Within r²SCAN, Be2Mg2SeTe3 [P-4m2] is found to have a formation energy of -0.76 eV/atom. Rb3WO3F3 [R3] (+4.5% shear strain between [1-100] and [11-20]) was studied in r2SCAN+D3(BJ), where its mean electronic relative permittivity equals 2.410 and its long-wavelength refractive index (mean over directions) equals 1.553. Within r²SCAN, MgY3O [Pm-3m] is found to have a bulk modulus of 74 GPa. Y2TeSeH2 [P-6m2] was studied in PET-OMat-S (machine-learned potential), where its bulk modulus equals 76 GPa. BaCaAg4S4 [C2/m] was studied in SOGGA (remark: doubtful: it includes the strain energy of another functional's geometry), where its formation energy equals -0.84 eV/atom. Within GGA-PBEsol, Cs2PoBrCl5 [I4mm] is found to have a formation energy of -1.44 eV/atom. Within HISS, Fe3Si [Fm-3m] (-2.4% [001] uniaxial strain, lateral dimensions fixed) (remark: doubtful) is found to have an energy relative to the unstrained cell of -77.61 meV/atom and a uniaxial stress, positive in tension of 1.670 GPa. Within GGA-PBEsol, HgZn3Te4 [Amm2] is found to have a lowest optical phonon at the zone centre (negative if imaginary) of 22.25 cm⁻¹, a mean lattice thermal conductivity at 300 K of 3.364 W/(m K) and a mean lattice thermal conductivity at 300 K with a single isotope of each element of 3.418 W/(m K).